DFT results

r2SCAN meta-GGA predicts that Ca2Rh2Al (Immm) has an elastic modulus c11 of 139 GPa, an elastic modulus c12 of 80.0 GPa, an elastic modulus c13 of 53.5 GPa, an elastic modulus c22 of 140 GPa, an elastic modulus c23 of 39.7 GPa and an elastic modulus c33 of 114 GPa.
r2SCAN meta-GGA predicts that IrPtGa2 (P4/mmm) has an elastic modulus c11 of 377 GPa, an elastic modulus c12 of 107 GPa, an elastic modulus c13 of 171 GPa, an elastic modulus c33 of 281 GPa, an elastic modulus c44 of 21.8 GPa and an elastic modulus c66 of 47.8 GPa.